The (10-10) facet of Fe₄Co (No. 164) (slab thickness = 4.2 Å) was studied in HSE, where its total magnetic moment per atom equals 2.67 Bohr magnetons per atom. CrMoAg₆S₈ (No. 38) was studied in r²SCAN, where its total magnetic moment per atom equals 0.12 Bohr magnetons per atom. The (100) facet of Sr₂NiO₃Cl (No. 129) (slab thickness = 7.6 Å) was studied in r²SCAN+rVV10, where its total magnetic moment per atom equals 0.14 Bohr magnetons per atom. A (100) film of TaCo2Ni (about 9 Å thick, with Ir for the outermost Co) was studied in HISS, where its total magnetic moment per atom equals 0.49 Bohr magnetons per atom.